First-principles data

DFT (PBE) predicts that β-potassium carbonate in C2/c, #15 (+1.5% uniaxial strain parallel to [010]) has an energy relative to the unstrained cell of 0.638 meV/atom and a uniaxial stress, positive in tension of 0.730 GPa.